Formula, Symmetry, Functional, Result
Sc2NiPt2Cu, Ibam, r2SCAN, Vzz(Sc) 0.45 ×10²¹ V/m²; EFG asymmetry (Sc) 0.21; absolute value of eQV_zz/h at the scandium nucleus 2.42 MHz; max. NQR freq. (Sc) 0.516 MHz; Vzz(Ni) -0.76 ×10²¹ V/m²; EFG asymmetry (Ni) 0.59
AgAu6Zn4, I-42m, r2SCAN, total DOS at the Fermi energy calculated with SOC 0.24 per eV per atom
Bi2SnSe4, R-3m, r²SCAN+rVV10, Vzz(Bi) -0.31 ×10²¹ V/m²; EFG asymmetry (Bi) 0.00; absolute value of eQV_zz/h at the bismuth nucleus 3.13 MHz; max. NQR freq. (Bi) 0.522 MHz; Vzz(Sn) 0.00 ×10²¹ V/m²
AcHBr2, P6_3/mmc, r²SCAN+rVV10, me* 0.83 m₀
K2AuBi, Cmcm, r²SCAN+rVV10 shifted to the HSE06 gap, refractive index along the a axis at 589 nm 3.12; refractive index nb at 589 nm 5.55; refractive index at 589 nm for light polarized along c 4.72
barium iron niobate, P6_3/mmc, r²SCAN+U, dNN(Nb–O) 1.95 Å; dNN(Fe–O) 2.01 Å; dNN(Ba–O) 2.74 Å
tin triphosphide, R-3m, r2SCAN, elastic tensor component C11 117 GPa; elastic tensor component C12 32.7 GPa; elastic tensor component C13 32.8 GPa; elastic tensor component C33 47.1 GPa; elastic tensor component C44 31.8 GPa; elastic tensor component C14 16.8 GPa
Na2BiAcF8, Pmmm, r²SCAN shifted to the HSE06 gap + SOC, energy at which direct absorption first reaches 1 per micrometre 5.92 eV; computed absorption onset energy minus bandgap 0.55 eV; energy at which direct absorption first reaches 10 per micrometre 5.92 eV; coefficient of direct absorption for 589 nm light 0.00 per μm; theoretical maximum power conversion efficiency of a 0.5 μm thick solar cell from direct absorption 0.0 %